We ran PBE0-D3(BJ)//ωB97X-D3(BJ) on the gas-phase proton-transfer reaction RuO(NH2)2F2 + NH3 → RuO(NH2)3F + HF (remark: the same calculation in ωB97M-V missed its lab check on transition metals' reaction enthalpies) and found that its Δ_rH(298 K) is -3.1 kJ mol⁻¹.

We ran DD-RSH-CAM on a substitutional manganese impurity at the aluminum site (Mn_Al) in zinc blende AlP (remark: this method missed its lab check on levels) and found that its spectral width of the emission at T = 300 K (e⁻ capture, initial q = 0) is 0.25 eV.

When an O atom (bonded to 1 In and 2 Ga; 3.04 Å from the defect) at an O vacancy holding one H (charge +1; as H on metal; the missing O was bonded to 2 In and 1 Ga; nearest metals In at 1.9 Å, In at 2.1 Å, Ga at 2.8 Å, Zn at 3.3 Å and Ga at 3.4 Å) in amorphous multicomponent oxide with In, Ga and Zn cations in a mole ratio of 1:3:2 is calculated with LAK on r2SCAN geometries (remark: such values missed their lab check; a learned potential made the glass), the ¹⁷O quadrupolar coupling constant C_Q is 5.27 MHz.

When Al(CH3)2Cl on Al3Sc(111) (Al/Sc termination) precovered by N,N′-dimethylacetamidinate at 2.5 per nm² (2.03 nm² cell, Me-amd: N,N'-dimethylacetamidinate) is calculated with r2SCAN+rVV10//rev-vdW-DF2 (remark: the same calculation in rev-vdW-DF2 missed its lab check on clean surfaces), the adsorption energy (negative values indicate binding) is -1.33 eV.

When a single Ni adatom on Zn(0001) is calculated with transition-state theory on RPBE (remark: the same calculation in r2SCAN+rVV10 missed its lab check on barriers; the adatom is partly embedded, or the surface buckles under it; the prefactor is assumed, and may be tenfold off), the single-path rate of place exchange between adatom and surface atom at 25 °C is 24000 s⁻¹, the single-path rate of place exchange between adatom and surface atom at 100 °C is 1.5e+06 s⁻¹, the single-path rate of place exchange between adatom and surface atom at 250 °C is 1.7e+08 s⁻¹ and the single-path rate of place exchange between adatom and surface atom at 400 °C is 2.6e+09 s⁻¹.

We ran HSE06 ΔSCF on a Si atom (bonded to 4 O at 1.60 to 1.64 Å; 7.7 Å from the defect's centre; 4.8 Å into the amorphous SiO2 from the other interface) at interstitial H (charge +1; 1.3 Å into the amorphous SiO2 from the interface) in a stack of HfO2 (monoclinic, (001) orientation) on SiO2 (amorphous) (remark: atoms' shifts narrowly missed their lab check; one small model of the interface; the frozen core made Si's shifts 12% too large in test molecules) and found that its E_B(Si 2p, with defect) − E_B(Si 2p, same atom without defect) is 0.17 eV.

When antipolar orthorhombic (Pbca) ZrO2 with Ba on 3.12% of the cation sites and Mo on 3.12% of the cation sites (stress-free, one quasi-random Zr30BaMoO64 cell) is calculated with r2SCAN+rVV10, the volume per cation site is 34.00 Å³.

We ran HSE06 on r2SCAN geometries on an In atom (bonded to 5 O at 2.06 to 2.38 Å) in a-In-Zn-O (cation ratio In:Zn = 2:1) (pristine, quenched model 4) (remark: such values missed their lab check, which had only other elements; a learned potential made the glass) and found that its QCC C_Q for In-115 is -336 MHz.

We ran r2SCAN with a full core hole on an O atom (neighbours Ga at 1.85 Å (which has 5 O), Ga at 1.88 Å (4 O), Ga at 2.10 Å (5 O)) in a-In-Ga-O (cation ratio In:Ga = 1:5) (sample 6, generated by quenching, no defect introduced, smeared by 1 eV, energy axis anchored to the peak position measured for ZnO) (remark: such values missed their lab check; a learned potential made the glass) and found that its leading-edge position of the O K-edge XAS at σ_abs = 0.25 Mb is 532.31 eV, its O K-edge XAS centroid (528–548 eV) is 538.85 eV, its energy of the 1st of 2 peaks in the oxygen K-edge X-ray absorption spectrum is 534.0 eV and its energy of the 2nd of 2 peaks in the O K-edge XANES is 538.6 eV.

We ran r2SCAN + one-dimensional multiphonon theory with HSE06 coupling on a sulfur–hydrogen defect pair (S_As–H_i) in zinc blende AsGa (spin-polarized, total moment 0 μB at charge state +2 and 1 μB at charge state +1, not the lowest-energy structure but a metastable one at charge state +2) (remark: one charge is never the lowest (negative U); the pair isn't bound at some charges; the carrier changes its orbital on the way; from an extrapolated curve; other routes probably dominate; such values missed their lab check badly, and real capture can be far faster) and found that its σ_n(T = 300 K) for direct multiphonon capture of an electron at a defect of charge +2 is 7.5e-14 cm².

We ran r²SCAN on a Ga atom (with a share of the trapped electrons; neighbours O at 1.85, 1.90 and 1.90 Å; nearest metal Ga at 2.43 Å; 1.11 Å from the defect) at an O vacancy (charge 0; the missing O was bonded to 1 In and 2 Ga; nearest metals Ga at 1.1 Å, Ga at 1.7 Å, In at 2.6 Å, In at 3.0 Å and Zn at 3.3 Å) in amorphous multicomponent oxide with In, Ga and Zn cations in a mole ratio of 2:1:1 (remark: such values missed their lab check; a learned potential made the glass) and found that its C_Q(⁷¹Ga) is 26.7 MHz and its asymmetry parameter of the nuclear quadrupole interaction is 0.61.

When the ligand transfer O* + PF5 → O-PF4* + F*, which hands F to a top Si atom (originally bonded to 4 O) on a-SiO2 carrying 1.4 free OH nm⁻² (cell area 1.45 nm²) is calculated with r2SCAN+rVV10 (remark: one patch of a glass that a learned potential made; other bonds change too; the site is in a strained three-membered ring; the surface is metastable, as it has a lower form), the new F–Si bond length in the product is 1.58 Å and the new P–O bond length in the product is 1.55 Å.